Computed values

In4Ga2Al2Sb3As5 (Cm, monoclinic) by vdW-DF-C09 → energy of mixing from In2GaAlSb4 and In2GaAlAs4 in the R3m structure 14.12 meV/atom